PBEsol predicts that Sr2BaCl6 [P-6] (-1.5% biaxial strain in the (0001) plane) has an energy relative to the unstrained cell of 2.898 meV/atom and a mean in-plane stress, positive in tension of -1.169 GPa.